2H-WSe2, Re replacing W (Re_W), 2H polytype, at the measured lattice, charge -1, atom: Se with 2 W at 2.52 to 2.56 Å and 1 Re at 2.55 Å, 2.5 Å from the defect by r2SCAN ΔSCF (remark: such values missed their lab check, which had only other elements) → Se 3d binding energy shift with respect to the pristine bulk -0.47 eV, Se 3d BE shift due to initial-state effects, relative to the perfect lattice -0.35 eV, ΔE_B(Se 3d) due to final-state effects (vs. the pristine host) -0.12 eV
diamond cubic Si in Fd-3m, Pt on Si's site next to Se on Si's site, charge +2, atom: Se with 3 Si at 2.44 to 2.46 Å and 1 Pt at 2.52 Å, part of the defect by HSE06 ΔSCF on r2SCAN geometries (remark: such values missed their lab check, which had only other elements; one k-point can split like atoms by about 0.3 eV; less sure, as charge may have moved towards the hole) → Se 3d BE shift referenced to the selenium-on-silicon defect with charge 0 1.04 eV